S vacancy near the interface of amorphous Al₂O₃ on monolayer MoS₂, 1.5 Å from interface 1 in monolayer MoS₂ by HSE06+D3(BJ) (remark: one site in one model; this method missed its lab check) => transition level above valence band of monolayer MoS2 (+1/0) 0.11 eV
interstitially incorporated H close to where an amorphous HfO₂ film meets a single layer of MoS₂, depth 0.4 Å in 1L-MoS₂ (from interface 2), 1 O neighbours at q = +1, 1 S neighbours at q = -1 by HISS (remark: one site in one model; a metastable level in HSE06; the same calculation in HSE06 missed its lab check) => transition level above valence band of monolayer MoS2 (0/-1) 1.82 eV